Calculated properties

crystal	space group	functional	remark	formation energy [eV per atom]
Ba2CuAgGe6	Amm2	MACE-MPA-0 (machine-learned potential)	-	-0.33
SrGaSb	P3m1	RPA@r2SCAN	-	-0.71
CaSrGaSi	Amm2, No. 38	PBEsol	-	-0.51
Sr3ZnGa3Si2	P-62m, No. 189	PBEsol	-	-0.36
TlSbBr6	C2/m, No. 12	PET-MAD-S 1.6 (machine-learned potential)	doubtful: it relaxed to a cell whose proportions differ from the given one's by over 8%	-0.75
Ir2CuZn	C2/m, No. 12	HSE06	-	-0.07
Cd4SSeTe2	P-42m, No. 111	LDA	doubtful: it includes the strain energy of another functional's geometry	-0.44
Mg2Hg4TeSSe4	C2/m	PET-MAD-S 1.6 (machine-learned potential)	-	-0.50
Sr2ZnO3	Pnma, No. 62	HSE06	-	-2.34
ZrOsSn	P-62m	HSE06	-	-0.34
In3AlAs2Sb2	P3m1, No. 156	LDA	-	-0.16
Y2NaAgS4	Pm, No. 6	PET-OMat-S (machine-learned potential)	-	-1.57
Mg2Ge3O8	C2/m	r2SCAN+D3(BJ)-ATM	doubtful: it includes the strain energy of another functional's geometry	-2.23
LaScCS	R3m	PBEsol	-	-1.16
Cu2Al3	P-3m1, No. 164	r2SCAN+SOC	-	-0.20
antiperovskite Co3InN	-	MACE-MPA-0 (machine-learned potential)	-	-0.03
CuNCO	Cmcm, No. 63	LDA	-	0.24
ordered InAs0.75Sb0.25	Pmm2, No. 25	PBEsol	-	-0.15
ZrMoSe4	P-6m2, No. 187	r2SCAN	doubtful: it includes the strain energy of another functional's geometry	-1.00
Ti3VC2Sn2	P3m1, No. 156	MS1	doubtful: it includes the strain energy of another functional's geometry	-0.67
In4AlN3Sb2	Cm, No. 8	PET-OMat-S (machine-learned potential)	-	-0.01
NbCd3	Pm-3m, No. 221	AM05	-	0.10
In3Al3NP5	P3m1	LDA	-	-0.35
Rb2MgHgF6	Fm-3m, No. 225	WC	-	-2.80